Computed values

r²SCAN predicts that Sc₁₃Zr₂N₁₆ in I4/mmm has a cell volume per atom of 11.8 Å3/atom.

r²SCAN gives Mn₃Fe₃Si₂P in P6̄2m a cell volume per atom of 11.8 Å3/atom.